Sn(CN2)2 (Pbcn) | the study of doping limits (r2SCAN+rVV10, against HSE06's band edges) | VBM-referenced Fermi energy at the hole-doping limit: 1.52 eV